* abstraction reaction SiHCl$_{3}$ + OH → SiCl$_{3}$ + H$_{2}$O in the gas phase: ωB97X-D3(BJ) Δ$_{r}$S(298 K, 1 bar) 10.8 J/(mol K), ZPE contribution to the enthalpy of reaction 9.2 kJ/mol
* addition reaction MoO$_{2}$F$_{2}$ + SiH$_{2}$Cl$_{2}$ → MoO(SiH$_{2}$ClO)ClF$_{2}$ in the gas phase: ωB97X-D3(BJ) Δ$_{r}$S(298 K, 1 bar) -167.2 J/(mol K), ZPE contribution to the enthalpy of reaction 5.3 kJ/mol
* gas-phase reaction Si(CH3)3(N(CH3)2) + Si(OH)3(Si(OH)3) → Si(CH3)3(Si(OH)3) + Si(OH)3(N(CH3)2), second reactant: a molecular model of an oxygen vacancy, which is an Si-Si bond; surface modeled: silica: ωB97X-D3(BJ) Δ$_{r}$S(298 K, 1 bar) 19.8 J/(mol K), ZPE contribution to the enthalpy of reaction 0.1 kJ/mol
* gas-phase silyl group transfer between AlCl3 and SiH2Cl2 producing Al(SiHCl2)Cl2 and HCl: ωB97X-D3(BJ) Δ$_{r}$S(298 K, 1 bar) 7.4 J/(mol K), ZPE contribution to the enthalpy of reaction -6.1 kJ/mol
* the gas-phase abstraction Ru(PhEt)(chd) + CH3 → Ru(cyclo[CH2CHCHCHCHCH])(PhEt) + CH4, PhEt: ethylbenzene, chd: 1,3-cyclohexadiene: ωB97X-D3(BJ) Δ$_{r}$S(298 K, 1 bar) 3.6 J/(mol K), ZPE contribution to the enthalpy of reaction 2.9 kJ/mol
* abstraction reaction Zn(C$_{2}$H$_{5}$)$_{2}$ + CH$_{3}$ → Zn(CH$_{3}$CH)(C$_{2}$H$_{5}$) + CH$_{4}$ in the gas phase: ωB97X-D3(BJ) Δ$_{r}$S(298 K, 1 bar) 7.8 J/(mol K), ZPE contribution to the enthalpy of reaction 4.9 kJ/mol
* gas-phase insertion pathway from MoCl$_{5}$ + SiCl$_{2}$ to Mo(SiCl$_{3}$)Cl$_{4}$: ωB97X-D3(BJ) Δ$_{r}$S(298 K, 1 bar) -181.8 J/(mol K), ZPE contribution to the enthalpy of reaction 6.7 kJ/mol
* gas-phase reaction Si(CH3)2(N(CH3)2)2 + Si(OH)2(OSiH3)2 → Si(CH3)2(N(CH3)2)(OSi(OH)(OSiH3)2) + HN(CH3)2, second reactant: a molecular model of a geminal silanol; surface modeled: silica: ωB97X-D3(BJ) Δ$_{r}$S(298 K, 1 bar) -38.4 J/(mol K), ZPE contribution to the enthalpy of reaction 6.4 kJ/mol
* exchange reaction SnCl$_{4}$(g) + AlH$_{3}$(g) → SnHCl$_{3}$(g) + AlH$_{2}$Cl(g): ωB97X-D3(BJ) Δ$_{r}$S(298 K, 1 bar) 26.0 J/(mol K), ZPE contribution to the enthalpy of reaction 4.8 kJ/mol
* gas-phase reaction SnCl$_{4}$ + HI → SnCl$_{3}$I + HCl: ωB97X-D3(BJ) Δ$_{r}$S(298 K, 1 bar) 8.2 J/(mol K), ZPE contribution to the enthalpy of reaction 2.0 kJ/mol
* the gas-phase protolysis Zn(CH3)2 + CH3OH → Zn(CH3O)(CH3) + CH4: ωB97X-D3(BJ) Δ$_{r}$S(298 K, 1 bar) -7.5 J/(mol K), ZPE contribution to the enthalpy of reaction -0.7 kJ/mol
* gas-phase reaction Si(OCH3)3(CH2CH2CH3) + SiH(OSiH3)3 → SiH(OCH3)2(CH2CH2CH3) + Si(OCH3)(OSiH3)3, second reactant: a molecular model of a hydride; surface modeled: silica: ωB97X-D3(BJ) Δ$_{r}$S(298 K, 1 bar) 22.3 J/(mol K), ZPE contribution to the enthalpy of reaction -2.0 kJ/mol
* abstraction reaction PtF$_{6}$ + CH$_{3}$ → PtF$_{5}$ + CH$_{3}$F in the gas phase: ωB97X-D3(BJ) Δ$_{r}$S(298 K, 1 bar) 28.8 J/(mol K), ZPE contribution to the enthalpy of reaction 16.8 kJ/mol
* gas-phase reaction TaCl$_{5}$ + CH$_{3}$OH → Ta(CH$_{3}$O)Cl$_{4}$ + HCl: ωB97X-D3(BJ) Δ$_{r}$S(298 K, 1 bar) -3.3 J/(mol K), ZPE contribution to the enthalpy of reaction -9.4 kJ/mol
* gas-phase oxidative addition MoCp(CO)(NO) + H2O → MoHCp(OH)(CO)(NO): ωB97X-D3(BJ) (ωB97X-V for some structures) Δ$_{r}$S(298 K, 1 bar) -150.7 J/(mol K), ZPE contribution to the enthalpy of reaction 2.4 kJ/mol
* gas-phase insertion pathway from SiCl(CH$_{3}$)$_{3}$ + SiCl$_{2}$ to CH$_{3}$Si(CH$_{3}$)$_{2}$SiCl$_{3}$: ωB97X-D3(BJ) Δ$_{r}$S(298 K, 1 bar) -170.8 J/(mol K), ZPE contribution to the enthalpy of reaction 5.6 kJ/mol